Within DFT (r2SCAN), MgO10P2Ti2 in P21/c (absolute temperature 600 K) is found to have an ω at 50% κph accumulation of 82 1/cm and an ω at 90% κph accumulation of 387 1/cm. AgLa3Se7Sn in P63 (absolute temperature 300 K) was studied in r²SCAN+rVV10, where its ω at 50% κph accumulation equals 31 1/cm and its ω at 90% κph accumulation equals 75 1/cm. Within r²SCAN+rVV10, Au2F8Pt in P-1 (absolute temperature 300 K) is found to have an ω at 50% κph accumulation of 38 1/cm and an ω at 90% κph accumulation of 127 1/cm. AgAuBaGeS4 in C2 (absolute temperature 300 K) was studied in r²SCAN+rVV10, where its ω at 50% κph accumulation equals 25 1/cm and its ω at 90% κph accumulation equals 74 1/cm. CaO8SnV2 in C2/m (absolute temperature 300 K) was studied in DFT (r2SCAN), where its ω at 50% κph accumulation equals 59 1/cm and its ω at 90% κph accumulation equals 214 1/cm. Within DFT (r2SCAN), copper germanate in P21/c (absolute temperature 300 K) is found to have an ω at 50% κph accumulation of 80 1/cm and an ω at 90% κph accumulation of 212 1/cm. AgZn2MnSe4 in I-42m (at 300 K) was studied in DFT (r2SCAN), where its ω at 50% κph accumulation equals 24 1/cm and its ω at 90% κph accumulation equals 88 1/cm. Within DFT (r2SCAN), CI3LiN2Sr2 in Fd-3m (absolute temperature 300 K) is found to have an ω at 50% κph accumulation of 31 1/cm and an ω at 90% κph accumulation of 80 1/cm.